According to OFR2, Ag2HgSiTe4 (I-42m, tetragonal) has a volume of 30.7 Å³/atom.
According to DFT (r2SCAN), Pb4CGe3 (Amm2) has a lowest optical phonon at the zone centre (negative if imaginary) of 26.65 cm⁻¹.